Simulation summary

| Formula | Space group | System | Theory | Remark | Surface energy [J/m²] |
|---|---|---|---|---|---|
| Li4Hg29Mn2Se32(001) surface | Cm, monoclinic | - | r²SCAN+rVV10 | - | 0.29 |
| W2Cr3Ga(10-13) surface | P-3m1, trigonal | - | r2SCAN | - | 3.02 |
| Ga2AlP3(33-1) surface | Cc, monoclinic | - | r2SCAN | - | 0.96 |
| CdZnGe2As4(102) surface | I-4, tetragonal | - | r2SCAN | - | 0.65 |
| Th2CuAl2Si3(0001) surface | P3m1, trigonal | - | r2SCAN | - | 0.90 |
| RbKPbSnBr2Cl4(10-1) surface | P21/m, monoclinic | - | r²SCAN+rVV10 | perhaps lowered by a distortion | 0.31 |
| W3Mo3Al2 | R32 | (12-32) surface | r2SCAN | - | 3.14 |
| Ba8Ga3(001) surface | P-1, triclinic | - | PBEsol | - | 0.40 |
| RbAgHfTe2S(100) surface | P21/m, monoclinic | - | r2SCAN | - | 0.32 |
| LuAu7Sc6O14(11-20) surface | P63/m, hexagonal | - | r2SCAN | - | 0.98 |
| Sr2Gd5As5O2(001) surface | I4/mmm, tetragonal | - | r2SCAN | - | 0.55 |
| FeCo2Si3 | P212121 | (310) surface | r2SCAN | - | 2.07 |
| FeOsAl4(100) surface | I41/amd, tetragonal | no spin | r2SCAN | - | 2.12 |
| CaLa2SnO6 | P21/c | (11-2) surface | r²SCAN+rVV10 | - | 1.30 |
| GdCd7Zn8AsTe7Se8(11-20) surface | R3m, rhombohedral | - | r2SCAN | - | 0.37 |
| Zr3Ni4Sn3(101) surface | I-4m2, tetragonal | no spin | r2SCAN | - | 1.79 |